Calculated properties

r²SCAN+rVV10 gives Zr(NMe2)4 adsorbed on fluorinated monoclinic ZrO2(-111), with 18.0 F per nm² (0.75 intact molecules per nm²) (remark: the surface is metastable, as it has a lower form; a bond of the surface opens) a substrate deformation energy E_def,sub of 2.02 eV, a deformation energy of the adsorbate of 2.01 eV, a ΔE_int of the deformed adsorbate and slab of -6.76 eV and an E_ads,nl (nonlocal dispersion part of the adsorption energy) of -0.97 eV.